First-principles data

| compound | symmetry | system | theory | remark | result |
|---|---|---|---|---|---|
| the reaction CH3N(CH2)CH3* → CH3N(CH)CH3* + H* on Rh(111) | - | - | optB88-vdW//rev-vdW-DF2 | the same calculation in rev-vdW-DF2 missed its lab check | activation barrier relative to the adsorbed reactant 0.52 eV |
| InP | F-43m | ordered alloy with Ga on 1 of 4 In sites, neutral In3GaP4 cell of symmetry P-43m, in shear on (111) along [11-2], other stresses relaxed | DFT-r2SCAN | - | shear stress based on instantaneous area at a shear strain γ of 42% 5.22 GPa; shear stress based on instantaneous area at a shear strain γ of 45.5% 5.02 GPa |
| (101) face of alpha-cristobalite SiO<sub>2</sub> carrying 4.9 hydroxyls per square nanometre as single silanols | - | F atom (in ClF2; bonded to Cl; F-Cl 1.64 Å) of reacted ClF3 (split into ClF2HO (with OH from the slab, with no bond to the surface) and F (on Si)), coverage 0.61 per nm² | r2SCAN+rVV10 | other products may be lower | height z (z = 0 at the top heavy atom of the adsorbate-free surface) 3.6 Å |
| gas-phase reaction Zn(iPr)2 + NH3 → Zn(iPr)(NH2) + C3H8 | - | - | transition-state theory on ωB97M-V//PBE0-D3(BJ) | not checked against measurements; the barrier from the reactants' complex may be much higher | log10(k<sub>obs</sub>/s⁻¹) under pseudo-first-order conditions, 100 Pa co-reactant, 200 °C -9.9; log10(k<sub>obs</sub>/s⁻¹) under pseudo-first-order conditions, 100 Pa co-reactant, 300 °C -7.8; log10(k<sub>obs</sub>/s⁻¹) under pseudo-first-order conditions, 100 Pa co-reactant, 400 °C -6.2 |
| cyclo[CH(O)CHCHCHCHCH](ad) → C<sub>6</sub>H<sub>6</sub>(ad) + O(ad) on molybdenum (111) | - | - | harmonic transition-state theory on optB88-vdW//rev-vdW-DF2 | the same calculation in rev-vdW-DF2 missed its lab check on barriers | log10(k<sub>f</sub>/s⁻¹) at 200 °C 10.6; log10(k<sub>f</sub>/s⁻¹) at 300 °C 11.0; log10(k<sub>f</sub>/s⁻¹) at 400 °C 11.4; log10 of the backward rate constant in site⁻¹ s⁻¹ at 300 °C and unit coverages -0.4 |
| gas-phase reaction Sc(OH)3 → Sc(OH)2 + OH | - | - | a collision-limit estimate on r2SCAN-D4//PBE0-D3(BJ) | not checked against measurements | log10 of an upper bound on the high-pressure rate constant in s⁻¹ at 200 °C -39.7; log10 of an upper bound on the high-pressure rate constant in s⁻¹ at 300 °C -29.8; log10 of an upper bound on the high-pressure rate constant in s⁻¹ at 400 °C -22.8 |
| Zr<sub>2</sub>CuGe<sub>4</sub> | No. 63 | r2SCAN structure, axes c < a < b | PBEsol + Boltzmann transport with a constant mean free path | the same calculation in r2SCAN missed its lab check; so anisotropic that a polycrystal's value can lie far from the mean | low-field Hall coefficient R<sub>0</sub> for H ∥ a at T = 295 K 11.0 ×10⁻¹⁰ m³/C; 295 K ordinary Hall coeff. (low field, B along b, − for electrons, + for holes) 2.81 ×10⁻¹⁰ m³/C; low-field ordinary R<sub>H</sub> (295 K, H ∥ c) 12.0 ×10⁻¹⁰ m³/C; direction-averaged ordinary low-field Hall coefficient R<sub>H</sub> at 295 K (negative for electrons) 8.61 ×10⁻¹⁰ m³/C |
| CH<sub>2</sub>C on the Si-terminated (110) surface of Mo<sub>3</sub>Si | - | - | rev-vdW-DF2 | this method missed its lab check | formation energy with CH<sub>4</sub>(g) and H<sub>2</sub>(g) as reference states 2.15 eV |